DFT results

1. CaAgGe (P6_3/mmc): MACE-MPA-0 (machine-learned potential) polycrystalline shear modulus in the Voigt-Reuss-Hill approximation 28.74 GPa, VRH Young's modulus 72.10 GPa, c11 110.9 GPa, c12 40.93 GPa, c13 29.47 GPa, c33 53.14 GPa
2. Mo3Ag (P2/m): EAM (force field) polycrystalline shear modulus in the Voigt-Reuss-Hill approximation 88.56 GPa, VRH Young's modulus 229.3 GPa, Voigt-Reuss-Hill Poisson ratio ν_VRH 0.294, longitudinal acoustic velocity (polycrystalline average) 5.508 km s⁻¹, polycrystalline shear wave velocity 2.974 km s⁻¹, Θ_D (elastic) 388.9 K
3. In5PAs4 (R3m): PET-OMAD-S+D3(BJ) (machine-learned potential) polycrystalline shear modulus in the Voigt-Reuss-Hill approximation 26.02 GPa, VRH Young's modulus 68.26 GPa, c11 102.0 GPa, c12 42.55 GPa, c13 36.03 GPa, c33 110.2 GPa
4. MgHg2Se2Te (Imm2): PBEsol polycrystalline shear modulus in the Voigt-Reuss-Hill approximation 13.51 GPa, VRH Young's modulus 36.90 GPa, Voigt-Reuss-Hill Poisson ratio ν_VRH 0.366, longitudinal acoustic velocity (polycrystalline average) 3.120 km s⁻¹, polycrystalline shear wave velocity 1.436 km s⁻¹, Θ_D (elastic) 155.0 K
5. SiWCN (P3m1): PET-OMat-S (machine-learned potential) polycrystalline shear modulus in the Voigt-Reuss-Hill approximation 109.5 GPa, VRH Young's modulus 284.9 GPa, c11 422.7 GPa, c12 163.4 GPa, c13 132.6 GPa, c33 446.7 GPa
6. La2GaTe (R-3m): PET-MAD-S 1.6 (machine-learned potential) polycrystalline shear modulus in the Voigt-Reuss-Hill approximation 19.80 GPa, VRH Young's modulus 52.63 GPa, c11 74.70 GPa, c12 31.84 GPa, c13 45.01 GPa, c33 69.75 GPa
7. In6AsSb5 (Pmm2): PET-MAD-S 1.6 (machine-learned potential) polycrystalline shear modulus in the Voigt-Reuss-Hill approximation 21.36 GPa, VRH Young's modulus 55.37 GPa, Voigt-Reuss-Hill Poisson ratio ν_VRH 0.296, Vickers hardness H_V from an empirical formula 3.226 GPa, longitudinal acoustic velocity (polycrystalline average) 3.622 km s⁻¹, polycrystalline shear wave velocity 1.949 km s⁻¹
8. Ti4Ru3Al (Pmmm): PET-OMat-S (machine-learned potential) polycrystalline shear modulus in the Voigt-Reuss-Hill approximation 76.98 GPa, VRH Young's modulus 201.5 GPa, Voigt-Reuss-Hill Poisson ratio ν_VRH 0.308, longitudinal acoustic velocity (polycrystalline average) 6.193 km s⁻¹, polycrystalline shear wave velocity 3.259 km s⁻¹, Θ_D (elastic) 440.5 K
9. YSbOS2 (P4/nmm): MACE-MPA-0+D3(BJ) (machine-learned potential) polycrystalline shear modulus in the Voigt-Reuss-Hill approximation 29.19 GPa, VRH Young's modulus 75.91 GPa, c11 141.7 GPa, c12 69.44 GPa, c13 26.22 GPa, c33 81.91 GPa
10. CuAl2Se3I (Cm): SevenNet-0 (machine-learned potential) polycrystalline shear modulus in the Voigt-Reuss-Hill approximation 18.69 GPa, VRH Young's modulus 47.87 GPa, Voigt-Reuss-Hill Poisson ratio ν_VRH 0.281, longitudinal acoustic velocity (polycrystalline average) 3.733 km s⁻¹, polycrystalline shear wave velocity 2.061 km s⁻¹, Θ_D (elastic) 230.9 K
11. MgPb2SnSe4 (P2/m): PBEsol polycrystalline shear modulus in the Voigt-Reuss-Hill approximation 29.14 GPa, VRH Young's modulus 74.55 GPa, highest Γ-point phonon frequency of the simulation cell 183.9 cm⁻¹, Voigt-Reuss-Hill Poisson ratio ν_VRH 0.279, longitudinal acoustic velocity (polycrystalline average) 3.688 km s⁻¹, polycrystalline shear wave velocity 2.041 km s⁻¹
12. CdHg2SeTe2 (P3m1): PET-OMat-S (machine-learned potential) polycrystalline shear modulus in the Voigt-Reuss-Hill approximation 13.36 GPa, VRH Young's modulus 35.69 GPa, c11 58.65 GPa, c12 26.98 GPa, c13 22.99 GPa, c33 61.74 GPa
13. Pt2CoNi (C2/m): SevenNet-l3i5 (machine-learned potential) polycrystalline shear modulus in the Voigt-Reuss-Hill approximation 73.62 GPa, VRH Young's modulus 200.5 GPa, Voigt-Reuss-Hill Poisson ratio ν_VRH 0.362, longitudinal acoustic velocity (polycrystalline average) 4.683 km s⁻¹, polycrystalline shear wave velocity 2.178 km s⁻¹, Θ_D (elastic) 306.0 K
14. K2TaRuO6 (Fm-3m): SevenNet-0 (machine-learned potential) (remark: not the ground state) polycrystalline shear modulus in the Voigt-Reuss-Hill approximation 94.26 GPa, VRH Young's modulus 239.7 GPa, c11 333.4 GPa, c12 95.20 GPa, c44 80.57 GPa, Voigt-Reuss-Hill Poisson ratio ν_VRH 0.271
15. Ba2RuH6 (Fm-3m): PET-OMAD-S (machine-learned potential) polycrystalline shear modulus in the Voigt-Reuss-Hill approximation 20.00 GPa, VRH Young's modulus 51.80 GPa, c11 75.48 GPa, c12 25.51 GPa, c44 17.22 GPa, Voigt-Reuss-Hill Poisson ratio ν_VRH 0.295
16. MgSnAsSb (R3m): PBEsol polycrystalline shear modulus in the Voigt-Reuss-Hill approximation 16.01 GPa, VRH Young's modulus 42.31 GPa, c11 77.59 GPa, c12 35.97 GPa, c13 19.23 GPa, c33 59.18 GPa
17. Si2TeS3 (C2): PET-MAD-S 1.6 (machine-learned potential) polycrystalline shear modulus in the Voigt-Reuss-Hill approximation 18.29 GPa, VRH Young's modulus 44.97 GPa, highest Γ-point phonon frequency of the simulation cell 514.3 cm⁻¹, enthalpy of mixing ΔH_mix from the I-42d end members SiS2 and SiTe2 30.34 meV/atom, Voigt-Reuss-Hill Poisson ratio ν_VRH 0.230, longitudinal acoustic velocity (polycrystalline average) 4.143 km s⁻¹
18. AlGaN2 (Cm): PET-OMAD-S (machine-learned potential) polycrystalline shear modulus in the Voigt-Reuss-Hill approximation 106.2 GPa, VRH Young's modulus 268.4 GPa, highest Γ-point phonon frequency of the simulation cell 694.8 cm⁻¹, enthalpy of mixing ΔH_mix from the P63mc end members AlN and GaN 2.318 meV/atom, Voigt-Reuss-Hill Poisson ratio ν_VRH 0.264, Vickers hardness H_V from an empirical formula 16.03 GPa
19. YLa (P-3m1): HSE06 polycrystalline shear modulus in the Voigt-Reuss-Hill approximation 15.06 GPa, VRH Young's modulus 38.96 GPa, c11 54.06 GPa, c12 24.14 GPa, c13 17.55 GPa, c33 56.23 GPa
20. MgZn7S2O6 (P3m1): SevenNet-l3i5 (machine-learned potential) polycrystalline shear modulus in the Voigt-Reuss-Hill approximation 33.36 GPa, VRH Young's modulus 90.33 GPa, c11 145.5 GPa, c12 86.63 GPa, c13 74.12 GPa, c33 167.2 GPa
21. MoTi5N6 (P4/mmm): PET-OMat-S (machine-learned potential) polycrystalline shear modulus in the Voigt-Reuss-Hill approximation 132.6 GPa, VRH Young's modulus 342.8 GPa, c11 462.9 GPa, c12 231.1 GPa, c13 139.4 GPa, c33 533.6 GPa
22. K2SCl4 (I4/mmm): vdW-DF2 polycrystalline shear modulus in the Voigt-Reuss-Hill approximation 8.45 GPa, VRH Young's modulus 21.56 GPa, c11 33.51 GPa, c12 8.59 GPa, c13 8.64 GPa
23. CaPtGeH (P4/nmm): MACE-MPA-0 (machine-learned potential) polycrystalline shear modulus in the Voigt-Reuss-Hill approximation 32.61 GPa, VRH Young's modulus 83.49 GPa, c11 105.9 GPa, c12 38.03 GPa, c13 50.03 GPa, c33 82.38 GPa
24. SrHfPd2 (P4/mmm): MACE-MPA-0 (machine-learned potential) polycrystalline shear modulus in the Voigt-Reuss-Hill approximation 32.71 GPa, VRH Young's modulus 84.26 GPa, c11 119.9 GPa, c12 52.19 GPa, c13 33.31 GPa, c33 119.7 GPa
25. MgCdHg2Te4 (I-42m): PET-OMAD-S (machine-learned potential) polycrystalline shear modulus in the Voigt-Reuss-Hill approximation 9.47 GPa, VRH Young's modulus 26.20 GPa, c11 43.68 GPa, c12 34.36 GPa, c13 33.98 GPa, c33 44.03 GPa
26. TaMo2 (P4/mmm): EAM (force field) polycrystalline shear modulus in the Voigt-Reuss-Hill approximation 99.69 GPa, VRH Young's modulus 262.0 GPa, c11 356.6 GPa, c12 171.9 GPa, c13 172.2 GPa, c33 364.9 GPa
27. Cu2CdSiTeS3 (Cm): PBEsol polycrystalline shear modulus in the Voigt-Reuss-Hill approximation 27.35 GPa, VRH Young's modulus 73.18 GPa, highest Γ-point phonon frequency of the simulation cell 477.1 cm⁻¹, enthalpy of mixing ΔH_mix from the I-42m end members Cu2CdSiS4 and Cu2CdSiTe4 33.04 meV/atom, Voigt-Reuss-Hill Poisson ratio ν_VRH 0.338, longitudinal acoustic velocity (polycrystalline average) 4.745 km s⁻¹
28. TiRu3C (Pm-3m): MACE-MPA-0 (machine-learned potential) polycrystalline shear modulus in the Voigt-Reuss-Hill approximation 105.7 GPa, VRH Young's modulus 282.4 GPa, c11 512.4 GPa, c12 173.3 GPa, c44 76.33 GPa, Voigt-Reuss-Hill Poisson ratio ν_VRH 0.336
29. Mg3Pt6Co2Ni (C2/m): MACE-MPA-0 (machine-learned potential) polycrystalline shear modulus in the Voigt-Reuss-Hill approximation 74.37 GPa, VRH Young's modulus 194.2 GPa, highest Γ-point phonon frequency of the simulation cell 335.8 cm⁻¹, enthalpy of mixing ΔH_mix from the Cmmm end members MgPt2Ni and MgPt2Co -1.557 meV/atom, Voigt-Reuss-Hill Poisson ratio ν_VRH 0.306, longitudinal acoustic velocity (polycrystalline average) 4.434 km s⁻¹
30. TiMo2SiC4 (P3m1): HSE06 polycrystalline shear modulus in the Voigt-Reuss-Hill approximation 76.15 GPa, VRH Young's modulus 204.0 GPa, c11 361.7 GPa, c12 236.3 GPa, c13 135.1 GPa, c33 251.5 GPa
31. Al7P2Sb5 (R3m): PBEsol polycrystalline shear modulus in the Voigt-Reuss-Hill approximation 31.82 GPa, VRH Young's modulus 81.06 GPa, c11 106.2 GPa, c12 37.25 GPa, c13 32.91 GPa
32. WPtCu (P4/nmm): MACE-MPA-0 (machine-learned potential) polycrystalline shear modulus in the Voigt-Reuss-Hill approximation 74.63 GPa, VRH Young's modulus 198.9 GPa, c11 369.3 GPa, c12 151.1 GPa, c13 142.2 GPa, c33 228.3 GPa